DFT results

CuAu-type CuInSe2
functional: r2SCAN meta-GGA
ΔE relative to I-42d: 2.42 meV/atom

CuGaSe2 (P4/mmm)
functional: MACE-MPA-0 (machine-learned potential)
ΔE relative to I-42d: 262.4 meV/atom

ordered In0.5Al0.5N (P3m1)
functional: DFT (PBE)
ΔE relative to I-42d: 86.52 meV/atom

MgIn2Se4 (R-3m)
functional: PBE+D2
remark: doubtful: it includes the strain energy of another functional's geometry
ΔE relative to I-42d: -23.67 meV/atom